Calculations on Pb5Se4Te (space group R3m) with r²SCAN yield a formation energy from the elements of -0.45 eV/atom. Calculations on CdSe2Te (space group C2/m) with rev-vdW-DF2 yield a θD from the mean sound velocity of 194.3 K.